Computed values

cubic aluminum monophosphide | GFN1-xTB (tight binding) | Vickers hardness HV from an empirical formula: 5.709 GPa | isotropic aggregate VP: 7.301 km/s | vt (polycrystal): 4.110 km/s | ΘD (elastic): 489.6 K [experiment: Vickers hardness 9.4 GPa (zincblende), Debye temperature 687 K (300 K)]
Ge5SiN8 (F-43m) | PET-MAD-S 1.6+D3(BJ) (machine-learned potential) | Vickers hardness HV from an empirical formula: 28.59 GPa | isotropic aggregate VP: 9.052 km/s | vt (polycrystal): 5.487 km/s | ΘD (elastic): 852.7 K
SC16 aluminium arsenide | GFN1-xTB (tight binding) | Vickers hardness HV from an empirical formula: 5.368 GPa | isotropic aggregate VP: 5.122 km/s | vt (polycrystal): 2.854 km/s | ΘD (elastic): 352.2 K [experiment: AlAs (F-43m): longitudinal speed of sound 5.7 km/s (approximate, derived from GaAs/AlAs superlattice line frequencies with elastic model, along growth axis, Raman folded acoustic phonons); AlAs (cubic, F-43m): Debye temperature 417 K (300 K); AlAs (sphalerite, F-43m): microindentation hardness 5 GPa (50 g load)]
gallium(III) antimonide | DFT (PBEsol) | Vickers hardness HV from an empirical formula: 4.586 GPa | isotropic aggregate VP: 4.047 km/s | vt (polycrystal): 2.337 km/s | ΘD (elastic): 252.6 K [experiment: hardness 450 kgf/mm² (zincblende), longitudinal speed of sound 4.3 km/s, transverse speed of sound 2.52 km/s, Debye temperature 266 K (zincblende, 300 K)]
cubic In4As3N (P-43m, cubic) | DFT (PBEsol) (remark: doubtful: differences from other cells or methods may come from unequal k-meshes, smearings or other settings) | Vickers hardness HV from an empirical formula: 3.820 GPa | isotropic aggregate VP: 4.135 km/s | vt (polycrystal): 2.068 km/s | ΘD (elastic): 237.8 K
cubic Al4N3P (P-43m, cubic) | DFT (PBEsol) | Vickers hardness HV from an empirical formula: 12.39 GPa | isotropic aggregate VP: 9.432 km/s | vt (polycrystal): 5.251 km/s | ΘD (elastic): 747.7 K
germanium | GFN1-xTB (tight binding) | Vickers hardness HV from an empirical formula: 4.893 GPa | isotropic aggregate VP: 4.770 km/s | vt (polycrystal): 2.560 km/s | ΘD (elastic): 293.4 K [experiment: microindentation hardness 7.644 GPa, longitudinal speed of sound 5.32 km/s, transverse speed of sound 3.26 km/s, Debye temperature 360 K (3-layer polytype, calorimetric, fitted where Cm = half of 3R)]
cubic Ga4SbAs3 (P-43m, cubic) | PBE+D3(BJ) (remark: doubtful) | Vickers hardness HV from an empirical formula: 5.452 GPa | isotropic aggregate VP: 4.545 km/s | vt (polycrystal): 2.617 km/s | ΘD (elastic): 297.4 K